Simulation summary

Calculations on Ca5MgS6 [C2/m] with r2SCAN (remark: doubtful) yield a m_e* of 0.43 m_e.